Task: estimate the PBEsol result for V2WNb2 in R-3m.
Answer: basal-plane resistivity scaling figure of merit (ρ0λ) 5.887 10⁻¹⁶ Ω m², ρ0λ along c 5.774 10⁻¹⁶ Ω m², Poisson's ratio (Voigt–Reuss–Hill average) 0.408, aggregate compressional wave velocity VP 5.088 km s⁻¹, transverse acoustic velocity vT in polycrystalline form 2.002 km s⁻¹ and ΘD (elastic) 272.2 K

Task: estimate the PBEsol result for cubic WO2 in Fm-3m (biaxial ε∥ = +1%, (001) plane).
Answer: basal-plane resistivity scaling figure of merit (ρ0λ) 6.447 10⁻¹⁶ Ω m², ρ0λ along c 5.252 10⁻¹⁶ Ω m², energy relative to the unstrained structure 0.899 meV atom⁻¹ and mean in-plane stress (negative in compression) 2.119 GPa

Q: What does r2SCAN give for rhombohedral Au2SnSb in R-3m?
A: The basal-plane resistivity scaling figure of merit (ρ0λ) is 8.138 10⁻¹⁶ Ω m² and the ρ0λ along c is 10.20 10⁻¹⁶ Ω m².

Q: What does r2SCAN give for tetragonal CdAg in P4/nmm?
A: The basal-plane resistivity scaling figure of merit (ρ0λ) is 9.012 10⁻¹⁶ Ω m² and the ρ0λ along c is 10.64 10⁻¹⁶ Ω m².

Task: estimate the r2SCAN result for tetragonal AgScZr2 in P4mm.
Answer: basal-plane resistivity scaling figure of merit (ρ0λ) 11.78 10⁻¹⁶ Ω m² and ρ0λ along c 14.02 10⁻¹⁶ Ω m²

Task: estimate the LDA result for TiIn in P4/mmm (on the lattice of TiAl).
Answer: basal-plane resistivity scaling figure of merit (ρ0λ) 9.200 10⁻¹⁶ Ω m² and ρ0λ along c 14.74 10⁻¹⁶ Ω m²

Task: estimate the r2SCAN result for hexagonal BaAuSn in P-6m2.
Answer: basal-plane resistivity scaling figure of merit (ρ0λ) 25.48 10⁻¹⁶ Ω m² and ρ0λ along c 14.32 10⁻¹⁶ Ω m²

Q: What does PBEsol give for tetragonal YRu2GeSi in I4mm?
A: The basal-plane resistivity scaling figure of merit (ρ0λ) is 16.31 10⁻¹⁶ Ω m², the ρ0λ along c is 9.461 10⁻¹⁶ Ω m², the Poisson's ratio (Voigt–Reuss–Hill average) is 0.298, the aggregate compressional wave velocity VP is 5.701 km s⁻¹, the transverse acoustic velocity vT in polycrystalline form is 3.058 km s⁻¹ and the ΘD (elastic) is 397.2 K.

Q: What does PBEsol give for trigonal WTaN2 in P3m1?
A: The basal-plane resistivity scaling figure of merit (ρ0λ) is 8.732 10⁻¹⁶ Ω m² and the ρ0λ along c is 11.08 10⁻¹⁶ Ω m².

Q: What does r2SCAN give for tetragonal Y2LaCu in P4mm?
A: The basal-plane resistivity scaling figure of merit (ρ0λ) is 10.37 10⁻¹⁶ Ω m² and the ρ0λ along c is 24.79 10⁻¹⁶ Ω m².

Task: estimate the PBEsol result for MgZrSb in P4/nmm.
Answer: basal-plane resistivity scaling figure of merit (ρ0λ) 22.23 10⁻¹⁶ Ω m², ρ0λ along c 647.0 10⁻¹⁶ Ω m², Poisson's ratio (Voigt–Reuss–Hill average) 0.274, aggregate compressional wave velocity VP 4.719 km s⁻¹, transverse acoustic velocity vT in polycrystalline form 2.634 km s⁻¹ and ΘD (elastic) 308.4 K

Q: What does r2SCAN give for Ni2CuTi in I4/mmm?
A: The basal-plane resistivity scaling figure of merit (ρ0λ) is 14.84 10⁻¹⁶ Ω m² and the ρ0λ along c is 8.992 10⁻¹⁶ Ω m².

Q: What does r2SCAN give for tetragonal InZr2Ti in P4/mmm?
A: The basal-plane resistivity scaling figure of merit (ρ0λ) is 10.66 10⁻¹⁶ Ω m² and the ρ0λ along c is 16.33 10⁻¹⁶ Ω m².

Task: estimate the r²SCAN+D3(BJ)-ATM result for rhombohedral CaPdZnGe in R3m.
Answer: basal-plane resistivity scaling figure of merit (ρ0λ) 13.44 10⁻¹⁶ Ω m² and ρ0λ along c 17.54 10⁻¹⁶ Ω m²

Q: What does WC give for cubic Ag in Fm-3m (uniaxial strain ∥ [111]: +1.6%, transverse dimensions constant)?
A: The basal-plane resistivity scaling figure of merit (ρ0λ) is 8.607 10⁻¹⁶ Ω m², the ρ0λ along c is 8.702 10⁻¹⁶ Ω m², the energy relative to the unstrained structure is 2.450 meV atom⁻¹ and the applied uniaxial stress (σ > 0 for tension) is 2.983 GPa.

Task: estimate the PBEsol result for Ir2PdGe3 in P4/mmm.
Answer: basal-plane resistivity scaling figure of merit (ρ0λ) 10.01 10⁻¹⁶ Ω m², ρ0λ along c 7.637 10⁻¹⁶ Ω m², Poisson's ratio (Voigt–Reuss–Hill average) 0.435, aggregate compressional wave velocity VP 4.075 km s⁻¹, transverse acoustic velocity vT in polycrystalline form 1.385 km s⁻¹ and ΘD (elastic) 191.7 K

Q: What does r2SCAN give for tetragonal ordered CoGa0.5Al0.5 in P4/mmm?
A: The basal-plane resistivity scaling figure of merit (ρ0λ) is 16.21 10⁻¹⁶ Ω m² and the ρ0λ along c is 20.88 10⁻¹⁶ Ω m².

Q: What does r2SCAN give for rhombohedral SrCu2Ge in R-3m (at the lattice parameters of SrCu2Sn)?
A: The basal-plane resistivity scaling figure of merit (ρ0λ) is 18.71 10⁻¹⁶ Ω m² and the ρ0λ along c is 44.23 10⁻¹⁶ Ω m².

Task: estimate the AM05 result for hcp Ga in P6_3/mmc.
Answer: basal-plane resistivity scaling figure of merit (ρ0λ) 5.215 10⁻¹⁶ Ω m² and ρ0λ along c 5.119 10⁻¹⁶ Ω m²

Q: What does r2SCAN give for rhombohedral Hf2CCd in R3m?
A: The basal-plane resistivity scaling figure of merit (ρ0λ) is 12.32 10⁻¹⁶ Ω m² and the ρ0λ along c is 37.88 10⁻¹⁶ Ω m².

Task: estimate the r2SCAN result for rhombohedral CaLaS2 in R-3m (at the lattice parameters of CaYS2).
Answer: basal-plane resistivity scaling figure of merit (ρ0λ) 16.15 10⁻¹⁶ Ω m² and ρ0λ along c 21.51 10⁻¹⁶ Ω m²

Task: estimate the PBEsol result for tetragonal TaAg3Zn2 in P4/mmm.
Answer: basal-plane resistivity scaling figure of merit (ρ0λ) 7.795 10⁻¹⁶ Ω m², ρ0λ along c 16.67 10⁻¹⁶ Ω m², Poisson's ratio (Voigt–Reuss–Hill average) 0.368, aggregate compressional wave velocity VP 4.060 km s⁻¹, transverse acoustic velocity vT in polycrystalline form 1.855 km s⁻¹ and ΘD (elastic) 248.4 K

Q: What does PBEsol give for rhombohedral ordered LaTe0.5S0.5 in R3m (at the lattice parameters of Y2TeS)?
A: The basal-plane resistivity scaling figure of merit (ρ0λ) is 46.22 10⁻¹⁶ Ω m² and the ρ0λ along c is 93.00 10⁻¹⁶ Ω m².

Task: estimate the PBEsol result for tetragonal W2RhAl in I4/mmm.
Answer: basal-plane resistivity scaling figure of merit (ρ0λ) 7.379 10⁻¹⁶ Ω m² and ρ0λ along c 11.77 10⁻¹⁶ Ω m²

Q: What does PBEsol give for RuB in P-6m2?
A: The basal-plane resistivity scaling figure of merit (ρ0λ) is 8.082 10⁻¹⁶ Ω m² and the ρ0λ along c is 24.85 10⁻¹⁶ Ω m².

Task: estimate the PBEsol result for tetragonal MgGa3 in I4/mmm.
Answer: basal-plane resistivity scaling figure of merit (ρ0λ) 7.385 10⁻¹⁶ Ω m² and ρ0λ along c 7.686 10⁻¹⁶ Ω m²

Q: What does PBEsol give for tetragonal Cu3In in I4/mmm?
A: The basal-plane resistivity scaling figure of merit (ρ0λ) is 7.366 10⁻¹⁶ Ω m² and the ρ0λ along c is 7.450 10⁻¹⁶ Ω m².

Task: estimate the PBEsol result for Sc2NiGa in P4/mmm.
Answer: basal-plane resistivity scaling figure of merit (ρ0λ) 12.33 10⁻¹⁶ Ω m², Poisson's ratio (Voigt–Reuss–Hill average) 0.302, aggregate compressional wave velocity VP 5.470 km s⁻¹, transverse acoustic velocity vT in polycrystalline form 2.916 km s⁻¹ and ΘD (elastic) 379.3 K

Task: estimate the r2SCAN result for tetragonal Au2InSn in I-4m2 (at the lattice parameters of Au2PdSn).
Answer: basal-plane resistivity scaling figure of merit (ρ0λ) 8.112 10⁻¹⁶ Ω m² and ρ0λ along c 8.834 10⁻¹⁶ Ω m²

Task: estimate the PBEsol result for tetragonal Ag2CuIn in P4/mmm.
Answer: basal-plane resistivity scaling figure of merit (ρ0λ) 8.383 10⁻¹⁶ Ω m², ρ0λ along c 9.361 10⁻¹⁶ Ω m² and Poisson's ratio (Voigt–Reuss–Hill average) 0.391

Q: What does r2SCAN give for MoAu2Ag in P4/mmm?
A: The basal-plane resistivity scaling figure of merit (ρ0λ) is 8.115 10⁻¹⁶ Ω m² and the ρ0λ along c is 16.52 10⁻¹⁶ Ω m².

Task: estimate the AM05 result for hexagonal AuGe in P6_3/mmc.
Answer: basal-plane resistivity scaling figure of merit (ρ0λ) 9.514 10⁻¹⁶ Ω m² and ρ0λ along c 10.88 10⁻¹⁶ Ω m²